First-principles data

* (101) Rh4Pt5Zn surface (P4/mmm, No. 123), 10.8 Å thick film: WC (remark: doubtful: it includes the strain energy of another functional's geometry) γ_surf 2.52 J m-2
* Ti6Al2N (P-3m1, No. 164), Ga at the Al position, site fraction 1/6: r²SCAN density of states within about 0.4 eV of the Fermi energy 0.903 states/eV per atom
* SrCaAl2O5 (Cm, No. 8): HSE06 calculated band gap Eg 4.97 eV
* BaRhPdSb2, (100)-oriented film, ≈9-Å-thick layer with the outermost Rh substituted by Co, indices in the ordered crystal's lattice basis: r²SCAN (remark: doubtful) WF 3.75 eV